{"formula": "SrTiO3 in the cubic Pm-3m structure with 3.7% of the Ti atoms replaced by W (6.2×10²⁰ cm⁻³)", "case": "periodic neutral impurities, r2SCAN lattice of the undoped host, spin-orbit coupling neglected", "xc": "LAK on r2SCAN geometries", "remark": "not checked against measurements", "spectral weight of the unfolded band at the Fermi surface [%]": 70, "projection of the band onto W atoms at the Fermi surface [%]": 9.2, "pre-doping band weight on the replaced atom at EF [%]": 3.6}
{"formula": "Cd-doped AlAs (F-43m, 6.8×10²⁰ cm⁻³, 3.12% of Al sites substituted)", "case": "periodic neutral impurities, r2SCAN lattice of the undoped host, spin-orbit coupling neglected", "xc": "r²SCAN", "remark": "not checked against measurements", "spectral weight of the unfolded band at the Fermi surface [%]": 68, "projection of the band onto Cd atoms at the Fermi surface [%]": 6.5, "pre-doping band weight on the replaced atom at EF [%]": 0.5}
{"formula": "γ-InSe (R3m) with 6.25 % of the Se atoms substituted by P, i.e. 1.1×10²¹ P per cm³", "case": "layered bulk, q = 0 dopants in a periodic supercell, site adjacent to 3 In on the −z side of its layer, cell fixed at the host r2SCAN+rVV10 lattice, dopant site 3m, spin-orbit coupling not included", "xc": "TASK on r2SCAN+rVV10 geometries", "remark": "not checked against measurements; another form is close in energy, and other methods may prefer it", "spectral weight of the unfolded band at the Fermi surface [%]": 58, "projection of the band onto P atoms at the Fermi surface [%]": 23, "pre-doping band weight on the replaced atom at EF [%]": 4.5}